| crystal | symmetry | case | theory | remark | result | measured |
|---|---|---|---|---|---|---|
| trigonal Li2CdTe2 | P3m1, No. 156 | - | MPB, on r2SCAN+rVV10 with the gap of HSE06 | - | shortest wavelength with anomalous dispersion in a waveguide 883 nm | - |
| rhombohedral RbB2AsO6 | R-3, No. 148 | - | r²SCAN | - | average volume per atom 12.3 Å³ per atom | - |
| MoO2F | Imma | - | r2SCAN, from the optical spectrum | - | Drude plasma frequency 4.80 eV | - |
| wurtzite CdO | P63mc | - | r²SCAN | - | formation energy from the elements -1.18 eV atom⁻¹ | CdO (monteponite, Fm-3m): formation enthalpy = -258.2 kJ/mol |
| tetragonal MgRu2Ir3 | P4mm, No. 99 | - | HSE06, intrinsic part, bands filled at 300 K | - | spin Hall conductivity (HSE06) 1287 ħ/e S/cm; σ_SH (HSE06, spin ∥ spin current) 586 ħ/e S/cm | - |
| rhombohedral PbGe4Te5 | R3m, No. 160 | - | a fit to the RPA's screening (on r2SCAN's bands) | - | inverse screening length μ 1.18 Å⁻¹ | - |
| rhombohedral MgTaN2 | R-3m, No. 166 | - | r²SCAN | - | ρ_calc 9.34 g/cm^3; energy above the lowest-energy combination of other phases 95 meV per atom; cohesive energy E_c 6.08 eV atom⁻¹; total density of states (TDOS) at E_F 0.25 per eV per atom | - |
| orthorhombic KCuO2 | Cmcm, No. 63 | temperature: 300 | r2SCAN+U | - | phonon thermal conductivity in the c direction at 300 K from the BTE with r2SCAN+U force constants 13.42 W/(m·K) | - |
| CaPd2As2 | I4/mmm | - | r2SCAN, Reuss's bound at 300 K | - | bulk modulus in the Reuss approximation at T = 300 K from the r2SCAN meta-GGA 89.8 GPa | - |
| GaV2O4F | C2/m | temperature: 300 | Boltzmann equation in the hybrid HSE06 | without scattering by spins, k-mesh untested | average κ_L at 300 K (HSE06, BTE) 16.95 W/(m·K); smallest principal value of the lattice thermal conductivity tensor at 300 K (HSE06) 6.50 W/(m·K); HSE06 anisotropy ratio (max/min) of the lattice thermal conductivity at 300 K 5 | - |
| tetragonal Cu2ZnNiTe4 | I-42m, No. 121 | - | r2SCAN+rVV10 | - | ρ_calc 6.31 g/cm^3; energy above the lowest-energy combination of other phases 114 meV per atom; cohesive energy E_c 3.24 eV atom⁻¹; total density of states (TDOS) at E_F 0.60 per eV per atom | - |
| monoclinic RaIn4Se7 | Pc, No. 7 | - | HSE | - | calculated band gap 2.07 eV | - |